DFT results

formula; symmetry; theory; remark; mixing enthalpy with respect to C2 Pb3As2O8 and C2 Ba3As2O8 [meV per atom]
triclinic PbBa2As2O8; P1; PBE; doubtful: it includes the strain energy of another functional's geometry; 0.957